Simulation summary

## Ca3AlO(110) surface [Pm-3m], terminated by half a plane of Ca, with CaAlO beneath
DFT (r2SCAN) results
work function: 2.45 eV

## C21H14BrClN2 [P-1], S on Cl's site, in equilibrium with the phases into which the crystal would decompose
r2SCAN+rVV10 with HSE06 band edges results
remark: Its formation energy is below zero at every Fermi level, so either the crystal takes up this defect in bulk, or a competing phase that would limit it isn't listed
formation energy with Fermi level at valence band top (charge +1): 0.42 eV
formation energy with Fermi level at valence band top (charge 0): -0.20 eV
formation energy with Fermi level at valence band top (charge -1): 1.99 eV

## Bi3InSe6 [R3m], V_Se, Wyckoff site 3a, x = 0, y = 0, z = 0.41
r2SCAN+rVV10 with HSE06 band edges results
remark: further charges may be stable
zero phonon line (hole capture at charge 0): 0.52 eV
relaxation energy (hole capture at charge 0): 0.32 eV
mean phonon energy (hole capture at charge 0): 11 meV
lower bound on the Huang Rhys factor (hole capture at charge 0): 30.1
classical barrier to nonradiative capture (hole capture at charge 0): 0.03 eV

## carborundum [P63mc], B_C, Wyckoff site 2a, x = 0, y = 0, z = 0.17
r2SCAN with HSE06 band edges results
zero phonon line (electron capture at charge 0): 1.85 eV
relaxation energy (electron capture at charge 0): 0.35 eV
mean phonon energy (electron capture at charge 0): 100 meV
lower bound on the Huang Rhys factor (electron capture at charge 0): 3.5
classical barrier to nonradiative capture (electron capture at charge 0): 1.62 eV
emission peak if radiative (electron capture at charge 0): 1.50 eV

## Ba6SrZr(BO3)6 [R-3], Si_B, at the chemical potential limit most favorable to the defect
r2SCAN with HSE06 band edges results
remark: further charges may be stable
formation energy with Fermi level in mid gap: 0.24 eV

## shandite Co3InSnS2(01-12) surface, CoInSn-terminated, with S beneath, from the bulk band edges
DFT (r2SCAN) results
electron affinity: 4.07 eV

## orthorhombic copper cadmium germanium sulfide, Sb_Ge
r2SCAN with HSE06 band edges results
zero phonon line (hole capture at charge 0): 0.90 eV
relaxation energy (hole capture at charge 0): 0.28 eV
mean phonon energy (hole capture at charge 0): 30 meV
lower bound on the Huang Rhys factor (hole capture at charge 0): 9.2
classical barrier to nonradiative capture (hole capture at charge 0): 0.35 eV
emission peak if radiative (hole capture at charge 0): 0.62 eV

## NASICON-type RbSn2(PO4)3, H_i, at the chemical potential limit most favorable to the defect
r2SCAN with HSE06 band edges results
formation energy with Fermi level at valence band top (charge +1): -2.15 eV
formation energy with Fermi level at valence band top (charge 0): 2.64 eV
formation energy with Fermi level at valence band top (charge -1): 6.94 eV

## Ba(OH)2·H2O [Pmc21]
r2SCAN+rVV10 results
exfoliation energy without relaxing the layer: 163.1 meV/Å²
layer spacing in the crystal: 6.26 Å
shortest contact between layers: 1.63 Å

## ZnMoTeO6 [P21212], N_O, 4c site (0.24, 0.18, 0.21), most favorable growth conditions for this defect
r2SCAN+rVV10 with HSE06 band edges results
remark: further charges may be stable
formation energy with Fermi level at valence band top (charge +3): 0.41 eV
formation energy with Fermi level at valence band top (charge +2): 1.55 eV
formation energy with Fermi level at valence band top (charge +1): 2.65 eV
formation energy with Fermi level at valence band top (charge 0): 3.91 eV
formation energy with Fermi level at valence band top (charge -1): 5.24 eV

## Na8GeAs4 [Fd-3m], C_As
r2SCAN with HSE06 band edges results
remark: further charges may be stable
transition level above valence band (+2/0): 0.40 eV
transition level below conduction band (+2/0): 0.31 eV

## ordered Hf0.75Ti0.25O2 [P-1], Al_Ti
DD-RSH-CAM results
zero phonon line (electron capture at charge 0): 4.11 eV
relaxation energy (electron capture at charge 0): 1.46 eV
mean phonon energy (electron capture at charge 0): 52 meV
lower bound on the Huang Rhys factor (electron capture at charge 0): 27.9
classical barrier to nonradiative capture (electron capture at charge 0): 1.20 eV
emission peak if radiative (electron capture at charge 0): 2.65 eV

## ErNi4Au [F-43m], (100) surface, ending in 2 Ni over Er
DFT (r2SCAN) results
work function: 4.39 eV

## ScMgNi [Cmcm], (001) surface, ending in half a plane of ScMgNi over ScMgNi
DFT (r2SCAN) results
surface energy: 1.44 J/m2

## SrTixRu1−xO3 (x = 0.25) [Pm-3m], disordered solid solution
DFT (r2SCAN) results
mixing energy: -27.3 meV/atom
interaction parameter: -0.727 eV per shared site
net spin moment: 0.30 μB/atom
density: 6.15 g/cm³
volume above Vegard's law: -0.7 %

## alpha-Si3N4 [P31c], Sb on Si's site, site 6c at 0.08 0.51 0
r2SCAN with HSE06 band edges results
unpaired electrons (charge +1): 0.00
unpaired electrons (charge -1): 0.00
unpaired electrons (charge -2): 1
unpaired electrons (charge -3): 0.00